An In atom (bonded to 5 O; 3.61 Å from the defect) at an O vacancy holding one H (charge -1; as H on metal; the missing O was bonded to 1 In, 1 Ga and 1 Zn; nearest metals In at 1.7 Å, Ga at 1.8 Å, Zn at 2.1 Å, Zn at 2.8 Å and Ga at 3.1 Å) in a-InGaZnO4 obtained at a quenching rate of 3 K ps⁻¹ was studied in HSE06 on r2SCAN geometries (remark: such values missed their lab check, which had only other elements; a learned potential made the glass; metals trap two of the electrons, and in HSE06 such forms are almost never as stable as charge +1), where its C_Q(¹¹⁵In) equals 438 MHz.